## AgBaSeF [P4/nmm], +1% uniaxial strain along [100]
HSE results
lowest optical phonon at the zone centre (negative if imaginary): 49.03 cm⁻¹

## Hg4ZnS4Se [R3m]
HISS results
volume: 24.8 Å³/atom

## ZnY2BaSe5 [I4/mcm]
GGA-PBEsol results
remark: without LO-TO splitting
top optical phonon: 277 cm-1

## Ti4CuGa [I422]
r²SCAN results
remark: doubtful
phonon-limited resistivity at 300 K: 127.7 μΩ cm

## YCuSrSe3 [P21/m]
PET-OMAD-S+D3(BJ) (machine-learned potential) results
bulk modulus: 55 GPa

## CSi3 [R3m]
PET-OMAD-S (machine-learned potential) results
remark: without LO-TO splitting
top optical phonon: 768 cm-1

## Ca4TeO3 [Pm-3m]
DFT-LDA results
volume: 18.5 Å³/atom

## Al3Ga2P3As2 [R3m], +1% biaxial strain in the (0001) plane, other dimensions held
r²SCAN results
static permittivity: 10.9

## Al4PAs2Sb [P-42m]
GGA-PBEsol results
volume: 23.8 Å³/atom

## cristobalite-type AlPO4 [I-4], +0.75% uniaxial strain along [100]
HSE results
lattice constant c: 7.389 Å
density: 2.094 g/cm³
mean distance to the nearest neighbour: 1.554 Å
shortest distance from P to its first shell of neighbours: 1.518 Å
mean transverse strain: 0.065 %
experiment: unstrained AlPO4 (berlinite, P3121): density = 2.56 g/cm³

## Al5Ir [Pmmm]
optPBE-vdW results
density of states within about 0.2 eV of the Fermi level: 0.376 states/eV per atom

## zinc-blende GeC [F-43m]
GGA-PBEsol results
energy relative to the R3m structure: -0.09 meV/atom

## PtIrNiMn [Pmmm], on the lattice of VNiIrPt
r²SCAN results
net moment: 1.13 μB/atom

## BaLaTe2 [R-3m]
GGA-PBEsol results
elastic constant C13: 37.49 GPa
elastic constant C33: 63.41 GPa
elastic constant C44: 39.76 GPa
Poisson's ratio (Hill average): 0.282
longitudinal speed of sound in a polycrystal: 3.542 km/s
transverse speed of sound in a polycrystal: 1.951 km/s

## ordered Sn0.5Ge2.5C [R3m], -0.75% biaxial strain in the (0001) plane
GGA-PBEsol results
lowest optical phonon at the zone centre (negative if imaginary): 48.30 cm⁻¹

## LiCoO2 [Pmmn]
GGA-PBEsol results
density: 5.101 g/cm³
mean distance to the nearest neighbour: 1.904 Å
lattice constant a: 2.823 Å
lattice constant b: 3.819 Å
lattice constant c: 5.910 Å
mean distance from the Co site to its 4 nearest neighbours: 1.898 Å
experiment: LiCoO2 (layered rhombohedral, R-3m): density = 5.05 g/cm³